Computed values

| Compound | Symmetry | Case | Functional | Remark | Result | expt. |
|---|---|---|---|---|---|---|
| Sc2InHf2N5 | C2/m | neutral O interstitial, 30-atom cell | PBEsol | - | density of states within about 0.4 eV of the Fermi level 0.192 states/eV per atom | - |
| Nb₂TaV₂Al | C2/m, #12 | - | RPA@r²SCAN | - | formation energy -0.1 eV per atom | - |
| CuZn2P2O8 | P-1 | (001) surface, 18.4 Å film | HSE06 | - | calculated band gap 3.8 eV | - |
| PbNbF₆ | Fm3̄m, #225 | tantalum substitutional on niobium, 1 out of 4 | r²SCAN | - | lattice constant a 8.882 Å; mean distance from the doped site to its 6 nearest neighbours 1.943 Å; change in volume per atom 0.246 % | - |
| α-cristobalite beryllium difluoride | P4₁2₁2, #92 | (0 0 1) surface, 9.9 Å slab | TPSS | - | electron affinity 2.2 eV | - |
| μ-Ta₆Co₇ | - | - | EAM (force field) | - | shear modulus (Hill average) 50.73 GPa; Young's modulus (Hill average) 138.4 GPa; elastic constant C11 256.7 GPa; elastic constant C12 139.5 GPa; elastic constant C13 113.1 GPa; elastic constant C33 286.9 GPa | - |
| In₂SeS | Pmn2₁, #31 | (1 1 0) surface, 7.6 Å slab | optB86b-vdW | - | calculated smallest direct gap 0.841 eV | - |
| YGaGe | P3m1, #156 | - | HSEsol | - | density of states within about 0.4 eV of the Fermi level 0.155 states/eV per atom | - |
| BaLaCuS₂Se | Cmcm, #63 | neutral selenium antisite on the sulfur site, vs. pure elements, 36 atoms/cell | vdW-DF3-opt1 | doubtful: it includes the strain energy of another functional's geometry | formation energy 0.4 eV | - |
| MnAu₅In | P4/mmm, #123 | - | TM | - | density of states within about 0.4 eV of the Fermi level 0.436 states/eV per atom; spin polarisation near the Fermi level -22.82 %; largest spin moment on one atom 4.141 μB | - |
| Ta2MoN3 | P-6m2 | - | PBEsol | - | elastic constant C33 758.3 GPa; elastic constant C44 171.4 GPa; Poisson's ratio (Hill average) 0.261; longitudinal speed of sound in a polycrystal 6.936 km/s; transverse speed of sound in a polycrystal 3.944 km/s; elastic Debye temperature 598.0 K | - |
| yttrium orthoscandate | R3̄, #148 | (101̄1) surface, 18.2 Å slab | HSE03+SOC | - | calculated band gap 4.1 eV | YScO3 (amorphous): band gap 6.0 eV (film) |
| Zr₄AlAs | P4/mcc, #124 | neutral vacancy on the zirconium sublattice, 24 atoms/cell | PBEsol | - | density of states within about 0.4 eV of the Fermi level 0.851 states/eV per atom | - |
| plutonium(III) oxybromide | P4/nmm, #129 | (1 0 0) surface, 10.1 Å slab | HSEsol | - | ionization potential 4.5 eV | - |
| Y₂HfN₃ | I4/mmm, #139 | (0 0 1) surface, 14.1 Å slab | rev-vdW-DF2 | doubtful: it includes the strain energy of another functional's geometry | surface energy 1.2 J/m² | - |
| SrAg₂Al₂ | I4/mmm, #139 | - | HISS | - | density of states within about 0.2 eV of the Fermi level 0.386 states/eV per atom | - |
| Sc₄TeSe₃Cl₄ | Fmm2, #42 | - | LDA | doubtful | hole mass (harmonic mean over directions) 0.457 m_e | - |
| CsPSSe2 | Immm | - | HSE06 | - | calculated widest gap near the Fermi level 2.352 eV; calculated gap between filled and empty levels 2.352 eV | - |
| AgAuS | P2₁/m, #11 | - | r²SCAN+D3(BJ) | - | lattice constant a 4.088 Å; lattice constant b 5.952 Å; lattice constant c 5.747 Å | - |
| WRuNi₂ | P4/mmm, #123 | - | LDA | - | density of states within about 0.4 eV of the Fermi level 0.761 states/eV per atom | - |
| Ni₃PtPd₃Al | C2/c, #15 | - | HSEsol | doubtful: it includes the strain energy of another functional's geometry | energy of mixing from Pt4Pd3Al and Ni4Pd3Al in the I4/mmm structure -69.51 meV/atom | - |
| SrLa₅Au₆ | C2/m, #12 | platinum substitutional on gold (next to 6 Au, 6 La and 2 Sr), 1 out of 18 | r²SCAN+rVV10 | - | density of states within about 0.4 eV of the Fermi level 0.753 states/eV per atom | - |
| ScInN₂ | P3m1, #156 | (112̄0) surface, 7.1 Å slab | HSE06 | - | surface energy 1.5 J/m² | - |
| BaCa | P4/nmm | (001) surface, 9.0 Å film | HISS | doubtful: it includes the strain energy of another functional's geometry | surface energy 0.3 J/m² | - |